HSE gives RbKAuBi (Pnma, no. 62) a calculated smallest direct gap of 1.56 eV and a calculated fundamental gap including spin–orbit effects of 1.32 eV.
r²SCAN gives Zr2NiGe2 (C2/m, no. 12) a bulk elastic modulus of 151 GPa.
r2SCAN+rVV10 predicts that Bi2VTe5 (P-1) (remark: the magnetic order is undecided) has a net spin moment of 0.2 μB/atom.
r²SCAN predicts that a (11-20)-oriented surface of HfTi2 (P6/mmm, no. 191) has a surface energy σ of 2.1 J/m2.
r²SCAN predicts that a (100)-oriented surface of rock salt cadmium(II) oxide has an ionization energy of 5.0 eV.
HSE predicts that sodium ferrite (Fdd2, no. 43) has a calculated band gap of 4.2 eV.
r2SCAN+U predicts that CuCrTiO4 (Cm, no. 8) (remark: the magnetic order is undecided) has a maximum local magnetic moment of 2.43 Bohr magnetons, a net magnetization of 0.00 T and an energy advantage of parallel spin alignment over the best alternative arrangement of -19 meV per magnetic atom.
r2SCAN+rVV10 gives AuInMoS4 (P2) a formation energy from the elements of -0.6 eV per atom.
r²SCAN gives a (20-1)-oriented surface of Cr5S8 (C2/m, no. 12) a surface energy σ of 0.6 J/m2.
r²SCAN predicts that LaGa3O3 (P-1) has a ρ of 5.67 g/cm^3, an energy above the lowest-energy combination of other phases of 74 meV/atom, a crystal binding energy relative to isolated atoms of 5.04 eV per atom and a N(EF) of 0.07 per eV per atom.
PBEsol+DMFT at 600 K, paramagnetic gives CoNb8N9 (P-6m2, no. 187) (double counting: following, bands: pbesol, kelvin: 600) a band gap of the paramagnetic state from DMFT of 0.0 eV, a DMFT mass enhancement of 1.50, a Sommerfeld coefficient γ per formula unit from DMFT of 11.2 mJ/(mol K²), a maximum persistent local moment μ_loc (one Cartesian component, paramagnetic DMFT) of 0.60 Bohr magnetons and a largest unscreened (instantaneous) local moment along one axis within DMFT of 1.62 Bohr magnetons.
r2SCAN+rVV10 predicts that Bi2NbO5 (P2/c, no. 13) has an atomic volume of 15 A^3/atom.